Compound & Case & Functional & Remark & Energy barrier with respect to the adsorbed state [eV] & Energy of the transition state with respect to the separated reactants [eV] \\
\hline
pristine TiN(100) & reaction C5H7N2* + H2 → IMe + H* at a full inhibitor layer of 1,3-dimethylimidazol-2-ylidene (bound by IMe → C5H7N2* + ½ H2; 3.4 per nm²), 1.78 nm² periodic slab model & rev-vdW-DF2//r2SCAN+rVV10 & r2SCAN+rVV10 missed its lab check on layers' densities and losses; a higher saddle may lie on the way & 0.93 & 0.85 \\